(2×1)-reconstructed Si(100) surface with each dimer atom capped by one Cl, surface Si atom (bonded to 3 Si, and to N of the adsorbate; 1.9 Å below the adsorbate-free surface's top heavy atom) beside reacted tBuNH2 (bonded to the surface, from which Cl came loose), 0.85 nm⁻² coverage
functional: PBEsol ΔSCF on r2SCAN+rVV10 geometries
remark: other products may be lower
EB(Si 2p3/2) (adsorbate-free surface E_vac = 0, calibrated to one experimental line): 106.01 eV
ΔBE(Si 2p3/2) vs. the substrate peak: 1.00 eV